Calculated properties

Q: What does r2SCAN+rVV10 give for Fr2CuAmCl6 (Fm-3m)?
A: The theoretical insulating-spin bandgap is 3.76 eV.

Q: What does r2SCAN give for Pa2H2Te3 (Immm)?
A: The theoretical insulating-spin bandgap is 0.58 eV.

Task: estimate the r2SCAN result for ordered Cs1.5K0.5O3 (R-3c).
Answer: theoretical insulating-spin bandgap 4.13 eV

Task: estimate the r2SCAN+U result for CoO2 (Pnnm).
Answer: theoretical insulating-spin bandgap 1.98 eV

Task: estimate the r2SCAN+U result for Ce4UO10 (I4/m).
Answer: theoretical insulating-spin bandgap 2.61 eV

Q: What does r2SCAN give for Rb5ThO5 (C2/m)?
A: The theoretical insulating-spin bandgap is 2.39 eV.

Q: What does r2SCAN give for Ba2CaBiO6 (R-3)?
A: The theoretical insulating-spin bandgap is 3.19 eV.

Q: What does r2SCAN+U+rVV10 give for PuVCl6 (C2/m)?
A: The theoretical insulating-spin bandgap is 3.88 eV.

Task: estimate the r2SCAN result for YRh4O8 (R-3m).
Answer: theoretical insulating-spin bandgap 1.72 eV

Task: estimate the r2SCAN result for CsMn(CN)3 (Fm-3m).
Answer: theoretical insulating-spin bandgap 2.65 eV

Task: estimate the r2SCAN result for Sr2RhTiO6 (C2/m).
Answer: theoretical insulating-spin bandgap 1.62 eV

Task: estimate the r2SCAN result for Ba3Lu2TcO9 (P-3m1).
Answer: theoretical insulating-spin bandgap 1.31 eV

Task: estimate the r2SCAN+U result for Am5V2O12 (C2/m).
Answer: theoretical insulating-spin bandgap 1.28 eV

Task: estimate the r2SCAN result for EuMgCdP2 (P3m1).
Answer: theoretical insulating-spin bandgap 1.70 eV

Task: estimate the r2SCAN result for NaLiMnSe3 (P2_1/m).
Answer: theoretical insulating-spin bandgap 1.10 eV

Task: estimate the r2SCAN+U result for LaAg2CuF8 (P-1).
Answer: theoretical insulating-spin bandgap 2.43 eV